Ag2Pd2Pt (R-3m) by DFT-r2SCAN → absorptive part of the interband relative permittivity at 3 eV 9.1, absorptive part of the interband relative permittivity at 5 eV 4.1
MgZn3Al3 (P63/m) by DFT-r2SCAN → absorptive part of the interband relative permittivity at 3 eV 7.1, absorptive part of the interband relative permittivity at 5 eV 1.4
B6ReY2 (Pbam) by DFT-r2SCAN → absorptive part of the interband relative permittivity at 0.5 eV 20, absorptive part of the interband relative permittivity at 0.75 eV 23, absorptive part of the interband relative permittivity at 1 eV 19, absorptive part of the interband relative permittivity at 1.25 eV 15, absorptive part of the interband relative permittivity at 1.5 eV 12, absorptive part of the interband relative permittivity at 2 eV 12
AuC2SbZr4 (P-6m2) by DFT-r2SCAN → absorptive part of the interband relative permittivity at 3 eV 13, absorptive part of the interband relative permittivity at 5 eV 9.6
Mg3Ni2Sc2 (Cmmm) by DFT-r2SCAN → absorptive part of the interband relative permittivity at 3 eV 11, absorptive part of the interband relative permittivity at 5 eV 3.4
Pd2RhGe (Fmmm) by DFT-r2SCAN → absorptive part of the interband relative permittivity at 0.5 eV 67, absorptive part of the interband relative permittivity at 0.75 eV 40, absorptive part of the interband relative permittivity at 1 eV 37, absorptive part of the interband relative permittivity at 1.25 eV 36, absorptive part of the interband relative permittivity at 1.5 eV 35, absorptive part of the interband relative permittivity at 2 eV 27
B4LaOs4 (P42/n) by DFT-r2SCAN → absorptive part of the interband relative permittivity at 0.5 eV 14, absorptive part of the interband relative permittivity at 0.75 eV 15, absorptive part of the interband relative permittivity at 1 eV 15, absorptive part of the interband relative permittivity at 1.25 eV 21, absorptive part of the interband relative permittivity at 1.5 eV 21, absorptive part of the interband relative permittivity at 2 eV 18
As3Sn (R-3m) by DFT-r2SCAN → absorptive part of the interband relative permittivity at 0.5 eV 12, absorptive part of the interband relative permittivity at 0.75 eV 36, absorptive part of the interband relative permittivity at 1 eV 13, absorptive part of the interband relative permittivity at 1.25 eV 13, absorptive part of the interband relative permittivity at 1.5 eV 14, absorptive part of the interband relative permittivity at 2 eV 18
Ag3Au4Al2 (C2/m) by DFT-r2SCAN → absorptive part of the interband relative permittivity at 3 eV 7.4, absorptive part of the interband relative permittivity at 5 eV 3.8
CuGe4Ir (I4/mcm) by DFT-r2SCAN → absorptive part of the interband relative permittivity at 3 eV 22, absorptive part of the interband relative permittivity at 5 eV 14
Cu2RhSc4Zn (R-3m) by DFT-r2SCAN → absorptive part of the interband relative permittivity at 3 eV 8.6, absorptive part of the interband relative permittivity at 5 eV 10
MgNbPt6 (P4/mmm) by DFT-r2SCAN → absorptive part of the interband relative permittivity at 3 eV 26, absorptive part of the interband relative permittivity at 5 eV 7.0
Au4LaMgY2 (R-3m) by DFT-r2SCAN → absorptive part of the interband relative permittivity at 0.5 eV 69, absorptive part of the interband relative permittivity at 0.75 eV 64, absorptive part of the interband relative permittivity at 1 eV 52, absorptive part of the interband relative permittivity at 1.25 eV 37, absorptive part of the interband relative permittivity at 1.5 eV 27, absorptive part of the interband relative permittivity at 2 eV 12
La2Ni4Sb3P (P-4m2) by DFT-r2SCAN → absorptive part of the interband relative permittivity at 3 eV 10, absorptive part of the interband relative permittivity at 5 eV 8.0
CrFe2Ru (P4/mmm) by DFT-r2SCAN → absorptive part of the interband relative permittivity at 0.5 eV 50, absorptive part of the interband relative permittivity at 0.75 eV 32, absorptive part of the interband relative permittivity at 1 eV 25, absorptive part of the interband relative permittivity at 1.25 eV 29, absorptive part of the interband relative permittivity at 1.5 eV 31, absorptive part of the interband relative permittivity at 2 eV 38
IrTiZn (Cmcm) by DFT-r2SCAN → absorptive part of the interband relative permittivity at 0.5 eV 17, absorptive part of the interband relative permittivity at 0.75 eV 29, absorptive part of the interband relative permittivity at 1 eV 25, absorptive part of the interband relative permittivity at 1.25 eV 18, absorptive part of the interband relative permittivity at 1.5 eV 17, absorptive part of the interband relative permittivity at 2 eV 18
CPtTi2 (R-3m) by DFT-r2SCAN → absorptive part of the interband relative permittivity at 3 eV 16, absorptive part of the interband relative permittivity at 5 eV 13
AuRh5Zn6 (Immm) by DFT-r2SCAN → absorptive part of the interband relative permittivity at 0.5 eV 48, absorptive part of the interband relative permittivity at 0.75 eV 22, absorptive part of the interband relative permittivity at 1 eV 18, absorptive part of the interband relative permittivity at 1.25 eV 17, absorptive part of the interband relative permittivity at 1.5 eV 17, absorptive part of the interband relative permittivity at 2 eV 18
AuCd2LaPt (I4mm) by DFT-r2SCAN → absorptive part of the interband relative permittivity at 0.5 eV 86, absorptive part of the interband relative permittivity at 0.75 eV 52, absorptive part of the interband relative permittivity at 1 eV 42, absorptive part of the interband relative permittivity at 1.25 eV 20, absorptive part of the interband relative permittivity at 1.5 eV 16, absorptive part of the interband relative permittivity at 2 eV 10
B3Ni7 (P63mc) by DFT-r2SCAN → absorptive part of the interband relative permittivity at 0.5 eV 118, absorptive part of the interband relative permittivity at 0.75 eV 67, absorptive part of the interband relative permittivity at 1 eV 37, absorptive part of the interband relative permittivity at 1.25 eV 28, absorptive part of the interband relative permittivity at 1.5 eV 20, absorptive part of the interband relative permittivity at 2 eV 17
Se2Te5Y5 (C2/m) by r2SCAN+rVV10 → absorptive part of the interband relative permittivity at 0.5 eV 4.8, absorptive part of the interband relative permittivity at 0.75 eV 4.4, absorptive part of the interband relative permittivity at 1 eV 4.7, absorptive part of the interband relative permittivity at 1.25 eV 3.3, absorptive part of the interband relative permittivity at 1.5 eV 1.7, absorptive part of the interband relative permittivity at 2 eV 1.1
Ca2LaRuC4 (C2/m) by DFT-r2SCAN → absorptive part of the interband relative permittivity at 0.5 eV 17, absorptive part of the interband relative permittivity at 0.75 eV 11, absorptive part of the interband relative permittivity at 1 eV 12, absorptive part of the interband relative permittivity at 1.25 eV 11, absorptive part of the interband relative permittivity at 1.5 eV 9.8, absorptive part of the interband relative permittivity at 2 eV 10
ordered ZrPtCuIn0.5Al0.5 (P-4m2) by DFT-r2SCAN → absorptive part of the interband relative permittivity at 0.5 eV 2.5, absorptive part of the interband relative permittivity at 0.75 eV 4.2, absorptive part of the interband relative permittivity at 1 eV 21, absorptive part of the interband relative permittivity at 1.25 eV 38, absorptive part of the interband relative permittivity at 1.5 eV 33, absorptive part of the interband relative permittivity at 2 eV 15
Mg2Zn17 (R-3m) by DFT-r2SCAN → absorptive part of the interband relative permittivity at 3 eV 11, absorptive part of the interband relative permittivity at 5 eV 2.0